Computed values

Tricarbonyl(2,3-dimethylbutadiene)ruthenium adsorbed on a full inhibitor layer of acetic acid (bound by AcOH → C2H3O2* + ½ H2; 5.6 per nm²), less one molecule per cell, on TiN(100) (clean surface) (supercell area 1.78 nm², p_gas = 10 Pa) was studied in transition-state theory on optB88-vdW//r2SCAN+rVV10 (remark: not checked against measurements; with estimated vibrations), where its log₁₀ of the equilibrium fractional surface coverage of the undissociated molecule at 250 °C, reactions excluded equals -3.3.